DFT results

solid Ga2(tmeda)(Me)6, molecular crystal, space group P21/c, 2 formula units per primitive cell by rev-vdW-DF2 (remark: this method missed its lab check on differences between like compounds) -> change in zero-point energy on sublimation -5.1 kJ/mol
cluster of 2 Cu atoms on Mo(110), lowest flat-lying form by r2SCAN+rVV10 -> shortest Cu-Cu distance within the cluster 2.49 Å, shortest distance to a surface Mo atom 2.49 Å, net Bader charge on the cluster -0.53 e, net Hirshfeld spin moment on the cluster 0.0 μB, adhesion energy against the free cluster frozen in this shape (positive if bound) 5.82 eV
dangling bond of Ge3≡Ge• type near the Ge(001)/SiO<sub>2</sub> interface, 0.7 Å into the Ge from interface 1 by HSE06 (remark: one site in one model; shallow levels aren't counted) -> stable charge across the gap of Ge -1 e
gallium(III) nitride (P6<sub>3</sub>mc), P_N at a c-type screw threading dislocation, Burgers vector [0001], line along [0001], lowest core structure found, one defect per 10.4 Å of line by HSE06 on r2SCAN geometries (remark: not checked against measurements) -> most stable charge state (at the core, Fermi level at mid-gap) 2 e, most stable charge state (in the bulk, Fermi level at mid-gap) 0.00 e, transition level above the bulk valence band (+2/0, at the core) 1.81 eV, transition level above the bulk valence band (+1/0, in the bulk) 0.04 eV
baddeleyite (zirconium dioxide), Ru<sub>Zr</sub>, net spin 1 μB at charge -3 and 0 μB at charge -4, in a metastable form at charge -3 by HISS (remark: one charge is never the lowest (negative U); a lower electronic state was found; such values missed their lab check) -> vertical photoionization energy (electron release from charge -4) 2.44 eV
diamond-cubic germanium (Fd-3m), Cr<sub>i</sub>, in its lowest form at each charge by HSE06 -> isotropic principal value of the elastic dipole (positive if it expands the crystal) (charge +1, Fermi level at the valence band top) 6.1 eV
gaseous Ta(NtBu)(NH2), name: amido(tert-butylimido)tantalum by PBE0-D3(BJ)//ωB97X-D3(BJ) -> electronic energy of the triplet relative to the singlet 0.29 eV
gas-phase reaction Mo(NtBu)2(NMe2)2 + SiH4 → Mo(NtBu)2H(NMe2) + SiH3(NMe2) by ωB97M-V -> magnitude of the transition state's imaginary frequency 226 cm-1, Si-H distance in the transition state (breaking bond) 1.684 Å, Mo-N distance in the transition state (breaking bond) 2.199 Å, Mo-H distance in the transition state (forming bond) 1.972 Å, N-Si distance in the transition state (forming bond) 1.927 Å
one Y atom on a free-standing 1H-WS<sub>2</sub> sheet with an isolated W vacancy, where it lands by r2SCAN+rVV10 (remark: this method missed its lab check) -> distance from the sheet's mid-plane 2.81 Å
surface dissociation step CH<sub>2</sub>CH* + * → C<sub>2</sub>H<sub>2</sub>* + H* on Al/Co-terminated CoAl(110) by RPBE//rev-vdW-DF2 (remark: not checked against measurements) -> reaction energy (each species adsorbed separately) -0.63 eV
the gas-phase reaction CHCF → CCF + H by a collision-limit estimate on PBE0-D3(BJ) with Lindemann falloff (remark: not checked against measurements) -> log10 of an upper bound on the rate constant in s⁻¹ (300 °C, in 100 Pa of N2) -35.8
bare Pt(111) surface, reaction Ru(tmm)(CO)3 → C7H5O3Ru* + H* (by C-H scission; Ru(tmm)(CO)3 = tricarbonyl(trimethylenemethane)ruthenium) at a full inhibitor layer of acetylacetone (enol) (bound by Hacac → C5H7O2* + ½ H2; 2.4 per nm²), 1.67 nm² cell, gas at 10 Pa by transition-state theory on rev-vdW-DF2//r2SCAN+rVV10 (remark: not checked against measurements; with estimated vibrations) -> log10 of the rate constant of the reaction from the adsorbed state in s⁻¹ (250 °C) -14.6